Calculated properties

1. aqueous [Ga(NH3)2(H2O)4]³⁺, octahedral, singlet: B3LYP-D4/C-PCM with no outer waters Ga–N(ammine) bond distance 2.025 Å, length of the shortest Ga–OH₂ bond 2.038 Å, maximum Ga–O(water) bond length 2.051 Å
2. p(2×2) asymmetric-dimer reconstruction of clean Si(100), N atom (bonded to 2 C and Zr) of intact adsorbed ZrCp(NMe2)3, adsorbate coverage of 0.85 per nm²: r2SCAN ΔSCF on r2SCAN+rVV10 geometries (remark: its lab check passed, but had no case like this; partly dissociated, with a bond stretched by over 18%) N 1s core ionization energy (relative to the vacuum level of the surface with no adsorbate, calibrated using one experimental peak) 403.21 eV